DFT results

Task: estimate the r²SCAN result for GaB4N3P2 [R3m].
Answer: average volume per atom 9.3 Å3/atom

Task: estimate the MACE-MPA-0 (machine-learned potential) result for CdInGaGeN4 [I-4, tetragonal] (uniaxial strain ∥ [100]: -3%).
Answer: average volume per atom 13.5 Å3/atom